First-principles data

| compound | symmetry | system | functional | remark | result | experimental value |
|---|---|---|---|---|---|---|
| cubic BAs | - | - | r2SCAN | - | hole mass (harmonic mean over directions) 0.218 m_e | - |
| 21R-SiC | - | under biaxial strain of -1.6% in the (0001) plane | PBEsol | - | hole mass (harmonic mean over directions) 0.733 m_e; energy relative to the unstrained cell 10.29 meV/atom; mean in-plane stress, positive in tension -10.18 GPa | unstrained SiC (4H, P63mc): hole mass 1 m_e (density-of-states) |
| GaAl4BN6 | Cm | - | PBE | - | hole mass (harmonic mean over directions) 0.785 m_e | - |
| SnGe2SiO8 | Pmmm | - | PBE | - | hole mass (harmonic mean over directions) 1.543 m_e | - |
| BaInBO3F2 | P-62c | - | r2SCAN | doubtful | hole mass (harmonic mean over directions) 2.971 m_e | - |
| InGa2AlO6 | R3 | - | revTPSS | doubtful | hole mass (harmonic mean over directions) 1.740 m_e | - |
| Li4AgCl5 | R-3m | - | r2SCAN+D3(BJ) | - | hole mass (harmonic mean over directions) 3.050 m_e | - |
| alpha-quartz SiO2 | - | under biaxial strain of -2.4% in the (0001) plane | PBEsol+D3(BJ) | doubtful | hole mass (harmonic mean over directions) 3.211 m_e | - |
| MgCdZnO3 | P3m1 | under biaxial strain of +1% in the (11-20) plane | PBEsol | - | hole mass (harmonic mean over directions) 1.070 m_e; energy relative to the unstrained cell 1.673 meV/atom; mean in-plane stress, positive in tension 2.693 GPa | - |
| LaLuTa2O8 | P2 | - | SCAN | - | hole mass (harmonic mean over directions) 2.470 m_e | - |
| Sc2AlN3 | P-3m1 | - | PBE | - | hole mass (harmonic mean over directions) 0.429 m_e | - |
| RbN3 | P4/mmm | - | LDA | - | hole mass (harmonic mean over directions) 2.053 m_e; elastic constant C11 42.75 GPa; elastic constant C12 11.60 GPa; elastic constant C13 19.03 GPa; elastic constant C33 88.29 GPa | - |
| HgAl2SiO6 | P-3m1 | - | optB88-vdW | doubtful: the gap is so narrow that the bands may be inverted | hole mass (harmonic mean over directions) 1.420 m_e | - |
| Ge2Sc2S2Te3 | Cm | at 1.5 GPa | r2SCAN | - | hole mass (harmonic mean over directions) 0.334 m_e | - |
| LaYLu2O6 | P4/mmm | - | PBEsol | doubtful | hole mass (harmonic mean over directions) 0.791 m_e | - |
| Zn2SSe | R3m | at 3 GPa | PBE | - | hole mass (harmonic mean over directions) 0.308 m_e | - |